Calculated properties

Cs2PbCdBr6 (Pmm2), in the Cs2PbZnBr6 lattice | DFT (LDA) | ⟨dNN⟩: 2.865 Å | average nearest-neighbor distance at the 3-coordinate Cd site: 2.528 Å
MgHg2ZnTe4 (Pmm2), in the CdHg2ZnTe4 lattice | DFT-PBEsol | ⟨dNN⟩: 2.723 Å | average nearest-neighbor distance at the 4-coordinate Mg site: 2.792 Å